Formula	System	Theory	Remark	Lower bound on the wavenumber of the unstable (imaginary) mode at the TS [cm^-1]
α-cristobalite SiO2(101) with a surface F concentration of 4.9 × 10¹⁴ atoms/cm²	etch step (*O)3SiF + HF(g) + NH3(g) → (*O)2SiF2 + *OH + NH3(g) (HF breaking the Si-O back bond, with NH3 as the proton's relay), in-plane cell area of 1.63 nm²	r²SCAN+rVV10	the saddle covers only a later part of the step; so low a frequency is only rough	124